DFT results

According to DFT (r2SCAN), monoclinic Ta<sub>3</sub>Mo<sub>8</sub> in C2/m, no. 12 has a bulk elastic modulus of 256 GPa.
At the r²SCAN+rVV10 level, monoclinic NiNTe in P2<sub>1</sub>/c, no. 14 shows a bare plasma frequency ω<sub>pl</sub> of 2.56 eV, a √⟨v_F²⟩ of 3.48 ×10⁵ m/s, a ρλ of 27.7 ×10⁻¹⁶ Ω m², a minimum plasma frequency of 0.37 eV, a maximum Drude plasma frequency of 3.27 eV and a resistivity scaling figure of merit ρλ for the best axis of 17.1 ×10⁻¹⁶ Ω m².
According to DFT (r2SCAN), trigonal Ba<sub>3</sub>ZnTe<sub>2</sub>O<sub>9</sub> in P-3m1, no. 164 has an atomic volume of 14.4 Å3/atom.
According to DFT (r2SCAN), tetragonal MgNiPd<sub>2</sub> in P4/mmm, no. 123 has a mean Bader atomic volume of magnesium of 5.1 Å³, a mean Bader atomic volume of nickel of 12.2 Å³ and a mean Bader atomic volume of palladium of 19.4 Å³.
At the DFT (r2SCAN) level, Fe2Ge2Ho in I4/mmm shows a Curie point with 4f moments omitted of 1120 K, a mean-field ordering temperature excluding 4f moments of 1720 K, a Weiss constant θ without 4f-electron moments of 1720 K and a spin-wave bandwidth of 685 meV.
At the r²SCAN+rVV10 level, C7H14Cl2N4O2Zn in P-1 shows a Zn 3d electron count per atom (filled states) of 10, a centre of gravity of the occupied Zn 3d states with respect to the top of the valence band of -5.22 eV, a C 2p electron count per atom (filled states) of 2.6, a centre of gravity of the occupied C 2p states with respect to the top of the valence band of -5.49 eV, an O 2p electron count per atom (filled states) of 4.3 and a centre of gravity of the occupied O 2p states with respect to the top of the valence band of -4.58 eV.
At the DFT (r2SCAN) level, monoclinic Sr<sub>4</sub>Nb<sub>5</sub>O<sub>15</sub> in C2/m, no. 12 shows a distance between the nearest niobium and oxygen atoms of 1.97 Å and a distance between the nearest strontium and oxygen atoms of 2.77 Å.
At the r²SCAN+SOC level, monoclinic AgAlTeS in Cc, no. 9 shows a valence-band spin splitting of 18 meV, a valence-band spin-splitting coefficient α of 0.30 eV Å, a spin-splitting energy ΔE (CB) of 0.00 meV and a conduction band spin splitting parameter α<sub>c</sub> of 0.14 eV Å.
According to DFT (r2SCAN), TiRuRhSb in I-4m2 has an interband ε<sub>2</sub> averaged over 800–2500 nm of 27.
At the DFT (r2SCAN) level, monoclinic Ti<sub>4</sub>V<sub>2</sub>C<sub>3</sub>S<sub>3</sub> in C2/c, no. 15 shows a maximum ρλ over the transport axes of 35.6 ×10⁻¹⁶ Ω m².
According to r²SCAN+SOC, rhombohedral Ca<sub>4</sub>MnNb<sub>3</sub>N<sub>8</sub> in R-3m, no. 166 has an anisotropy constant K of 0.026 MJ/m³, a magnetocrystalline anisotropy energy of 0.031 meV per magnetic atom, a μ₀H_a of 0.24 T, a κ (magnetic hardness) of 0.66, a theoretical maximum energy product of 15 kJ/m³ and a net spin magnetization of 0.27 T.
According to r²SCAN+rVV10, tetragonal Ba<sub>5</sub>Bi<sub>2</sub>OSe in P4/mmm, no. 123 has a m<sub>n</sub>* parallel to the (001) plane of 0.21 mₑ and an electron effective mass along [001] of 1.0 mₑ.
At the r²SCAN+rVV10 level, Cs2In2Cl5 in Imma shows a maximum ρλ over the transport axes of 460 ×10⁻¹⁶ Ω m².
At the DFT (r2SCAN) level, tetragonal BaIn<sub>6</sub>Sn<sub>2</sub> in P4/mmm, no. 123 shows an unscreened Drude ħω_p of 4.87 eV, a minimum unscreened plasma energy over polarizations of 4.61 eV, a lowest plasmon energy ħω_pl of 10.93 eV, a −ε<sub>1</sub>/ε<sub>2</sub> at 633 nm of 0.87, an absorptance averaged over the solar spectrum in the opaque limit of 23 % and a visible light transmittance of a 10 nm film of 16 %.
According to DFT (r2SCAN), orthorhombic La<sub>2</sub>HfCo in Pnma, no. 62 has an ε″ (interband, 0.5 eV) of 102, an ε″ (interband, 0.75 eV) of 65, an ε″ (interband, 1 eV) of 51, an ε″ (interband, 1.25 eV) of 40, an ε″ (interband, 1.5 eV) of 34 and an ε″ (interband, 2 eV) of 24.
At the DFT (r2SCAN) level, monoclinic NaSrB<sub>5</sub>O<sub>9</sub> in P2<sub>1</sub>/c, no. 14 shows a zz component of the Na electric-field-gradient tensor in its principal axis system of 0.90 ×10²¹ V/m², a (V<sub>xx</sub> − V<sub>yy</sub>)/V<sub>zz</sub> at the Na site of 0.36, a magnitude of C<sub>Q</sub>(Na) of 2.27 MHz, a Na NQR frequency ν<sub>NQR</sub> (highest line) of 1.16 MHz, a zz component of the Sr electric-field-gradient tensor in its principal axis system of 6.23 ×10²¹ V/m² and a (V<sub>xx</sub> − V<sub>yy</sub>)/V<sub>zz</sub> at the Sr site of 0.23.
According to r²SCAN+rVV10, monoclinic K<sub>3</sub>MoS<sub>3</sub> in C2/m, no. 12 has a ΔE<sub>hull</sub> of 0.0 meV per atom, a cohesive energy of the solid of 3.75 eV per atom and a ρ of 2.63 g/cm³.
At the DFT (r2SCAN) level, trigonal CsHg(SO<sub>4</sub>)<sub>2</sub> in P-3, no. 147 shows a total spin moment (SOC included) of 0.98 μB per formula unit.
According to DFT (r2SCAN), hexagonal EuZnGe in P6<sub>3</sub>/mmc, no. 194 has an elastic tensor component C<sub>11</sub> of 143 GPa, an elastic tensor component C<sub>12</sub> of 27.1 GPa, an elastic tensor component C<sub>13</sub> of 30.5 GPa, an elastic tensor component C<sub>33</sub> of 68.5 GPa and an elastic tensor component C<sub>44</sub> of 42.5 GPa.
According to r²SCAN+U, tetragonal Na<sub>2</sub>NpBr<sub>6</sub> in P4<sub>2</sub>/mnm, no. 136 has a magnetic moment per atom of 0.00 μB per atom.
At the DFT (r2SCAN) level, orthorhombic SrSc<sub>4</sub>O<sub>6</sub> in Cmcm, no. 63 shows a visible light transmittance of a 10 nm film of 85 %, a hyperbolic bandwidth of 0.69 eV and an interband ε<sub>2</sub> averaged over 800–2500 nm of 8.0.
According to r²SCAN+rVV10, triclinic tellurium(IV) iodide in P-1, no. 2 has a ΔE<sub>hull</sub> of 0.0 meV per atom, a cohesive energy of the solid of 1.79 eV per atom, a ρ of 5.08 g/cm³ and a formation enthalpy with spin-orbit coupling of -0.122 eV per atom. When TeI4 (orthorhombic, Pnma) is measured, the density is 5.05 g/cm³ (298 K). When TeI4 (phase not stated) is measured, the formation enthalpy is -45.18 kJ/mol (298.15 K, vapour pressure).
According to DFT (r2SCAN), orthorhombic BaGdO<sub>3</sub> in Imma, no. 74 has a N_5d(E<sub>F</sub>) of Ba in states/(eV·Ba atom) of 0.011, a N_5d(E<sub>F</sub>) of Gd in states/(eV·Gd atom) of 0.039, a N_4f(E<sub>F</sub>) of Gd in states/(eV·Gd atom) of 0.17 and a N_2p(E<sub>F</sub>) of O in states/(eV·O atom) of 0.38.
According to DFT (r2SCAN), Ba3ScIn4 in P4/mmm has an E<sub>f</sub> of -0.49 eV per atom.
At the DFT (r2SCAN) level, SrPtSn2Si in I4mm shows an average QTAIM charge of Sr of 1.42 e, an average QTAIM charge of Pt of -1.62 e, an average QTAIM charge of Sn of 0.17 e and an average QTAIM charge of Si of -0.14 e.
According to DFT (r2SCAN), tetragonal Rh<sub>5</sub>Pt<sub>3</sub> in P4/mmm, no. 123 has a volume-specific absorption cross-section σ<sub>abs</sub>/V of a small sphere in H₂O (400–700 nm) of 7.2 μm²/μm³ and a volume-specific absorption cross-section σ<sub>abs</sub>/V of a small sphere in H₂O (700–1350 nm) of 1.5 μm²/μm³.
According to DFT (r2SCAN), W8Ru in I4/mmm has a CIE L* of 78, a redness (a*) of 1, a CIE b* of -2 and a C*<sub>ab</sub> of 3.
According to r²SCAN+rVV10, triclinic CsLi<sub>2</sub>OsBr<sub>8</sub> in P-1, no. 2 has an E<sub>f</sub> of -1.01 eV per atom.
According to DFT (r2SCAN), hexagonal TiNb<sub>2</sub>AlB<sub>8</sub> in P6/mmm, no. 191 has a maximum ρλ over the transport axes of 14.8 ×10⁻¹⁶ Ω m².
According to DFT (r2SCAN), tetragonal Sr<sub>2</sub>Nb<sub>5</sub>O<sub>9</sub> in P4/mmm, no. 123 has a bare plasma frequency ω<sub>pl</sub> of 3.09 eV, a √⟨v_F²⟩ of 5.72 ×10⁵ m/s, a ρλ of 29.9 ×10⁻¹⁶ Ω m², a minimum plasma frequency of 1.33 eV, a maximum Drude plasma frequency of 3.66 eV and a resistivity scaling figure of merit ρλ for the best axis of 21.4 ×10⁻¹⁶ Ω m².
According to DFT (r2SCAN), rhombohedral Zr<sub>3</sub>Co<sub>8</sub>Ni in R3m, no. 160 has a zz component of the Ni electric-field-gradient tensor in its principal axis system of -0.14 ×10²¹ V/m², a (V<sub>xx</sub> − V<sub>yy</sub>)/V<sub>zz</sub> at the Ni site of 0.00, a magnitude of C<sub>Q</sub>(Ni) of 0.547 MHz and a Ni NQR frequency ν<sub>NQR</sub> (highest line) of 0.274 MHz.
According to hybrid DFT (HSE06), Li2PaWO6 in P-1 has a largest absolute integrated magnetization in any W atomic sphere of 0.40 μB.